First-principles data

InAlO3 (P6_3/mmc), biaxially strained by -0.75% in the (0001) plane / DFT-r2SCAN / mean electron effective mass: 0.30 m_e
ZnSnO2 (P4mm) / r2SCAN+D3(BJ) / mean electron effective mass: 0.51 m_e
Ag2VNbO6 (R3), on the lattice of Ag2TaNbO6 / DFT-PBE (remark: doubtful) / mean electron effective mass: 1.78 m_e
Si3GeO8 (P2) / PBEsol+U / mean electron effective mass: 0.42 m_e
AlTaO4 (C2/m) / DFT-PBEsol / mean electron effective mass: 1.20 m_e
Ba2Bi2O5 (P2_1/c), biaxially strained by +1.2% in the (001) plane / BLYP / mean electron effective mass: 0.56 m_e
GeSi4C5 (R3m), cell parameters taken from SnSi4C5 / WC / mean electron effective mass: 0.31 m_e
W2MoO9 (Cmmm), ε_[010] = +0.75%, uniaxial / DFT-PBE (remark: doubtful: the gap is so narrow that the bands may be inverted) / mean electron effective mass: 0.23 m_e
YIn2N3 (P-3m1) / DFT-PBEsol / mean electron effective mass: 0.11 m_e
zinc silicon nitride (ZnSiN2) (R-3m) / WC / mean electron effective mass: 0.43 m_e
Pb2SnTiO6 (P4/mmm) / r2SCAN+rVV10 (remark: doubtful) / mean electron effective mass: 0.75 m_e
YLu2ScO6 (R3), biaxially strained by -0.5% in the (11-20) plane / DFT-PBEsol / mean electron effective mass: 0.51 m_e